Crystal, Space group, System, Functional, Result
Ca₂RuAgO₆, "R3, No. 146", "substitutional strontium on the calcium site (Sr_Ca) (site 1 of 2), sublattice concentration 1/14", DFT-r2SCAN, net spin moment of the cell 7 μB; largest spin moment on one atom 1.314 μB
TaW₃S₆Se₂, "Pmm2, No. 25", "substitutional bromine on the selenium site (Br_Se), sublattice concentration 1/4", rev-vdW-DF2, substitution energy -0.3 eV
CaMgAg₄Au, "I4̄m2, No. 119", -, PET-OMAD-S (machine-learned potential), elastic Debye temperature 227.3 K
Sr5N2S2, C2/m, -, DFT-r2SCAN, formation energy -1.4 eV per atom